Simulation summary

Q: What does r2SCAN meta-GGA give for Co3PtAl2 [Cm] (remark: doubtful)?
A: The formation enthalpy is -0.31 eV/atom.